DFT results

With r²SCAN+rVV10, we obtain for lanthanum bismuth sulfide (La2BiS5) [Pbam] a volume per atom of 23.3 Å³/atom.

With r2SCAN, we obtain for Be12Sb4O21 [Imm2] a volume per atom of 9.2 Å³/atom.

Calculations on Ta5Ge [P-3c1] with r2SCAN yield a volume per atom of 17.4 Å³/atom.

Calculations on NiC (nickel monocarbide) [Cmcm] with r²SCAN+rVV10 yield a volume per atom of 8.2 Å³/atom.

Calculations on intermetallic NbInSn [Fddd] with r2SCAN yield a volume per atom of 23.2 Å³/atom.

Calculations on yttrium cobalt selenide (Y2Co2Se5) [P-4m2] with r²SCAN+rVV10 yield a volume per atom of 23.2 Å³/atom.

With r²SCAN+rVV10, we obtain for Ti4CO2 [R-3m] a volume per atom of 10.9 Å³/atom.

Calculations on tin silicide (SnSi5) [P3m1] with r2SCAN yield a volume per atom of 21.5 Å³/atom.

With r²SCAN+rVV10, we obtain for CsRbKAuPb3Sn [Pc] a volume per atom of 39.0 Å³/atom.

With r²SCAN+rVV10, we obtain for vanadium nickel phosphide (VNi3P3) [Pnma] a volume per atom of 12.0 Å³/atom.

Calculations on scandium tungsten nitride (Sc3WN5) [P1] with r2SCAN yield a volume per atom of 12.3 Å³/atom.

Calculations on NaCrTe2 [Fd-3m] with r²SCAN+rVV10 yield a volume per atom of 25.5 Å³/atom.